Computed values

compound & space group & case & theory & remark & result \\
\hline
α-quartz SiO2 & P3221 & P on O's site, charge -1, atom: O with 2 Si at 1.59 to 1.64 Å, 3.0 Å from the defect & DFT (r2SCAN) & - & Bader charge of O (ground state) -1.63 e; change in the Bader charge of O (from the perfect crystal) -0.01 e \\
clean monoclinic HfO2(001) slab & - & surface O atom (bonded to 4 Hf; 2.0 Å below the surface's top heavy atom; one of 4 alike) & r²SCAN on r²SCAN+rVV10 geometries & the surface is metastable, as it has a lower form & Bader charge of O (ground state) -1.35 e; Bader charge of O (with the core hole, counting its charge) -0.82 e \\
sapphire (Al2O3) & - & Cl_{O} center, charge +1, atom: O with 4 Al at 1.77 to 2.05 Å, 3.9 Å from the defect & DFT (r2SCAN) & - & Bader charge of O (ground state) -1.67 e; change in the Bader charge of O (from the perfect crystal) 0.00 e \\
GaInO4Zn & No. 10 & N_{i} center, Ga and Zn ordered in rows, charge +3 & DFT (r2SCAN) & - & Bader charge of O (one atom 4.4 Å from the defect's centre) -1.28 e \\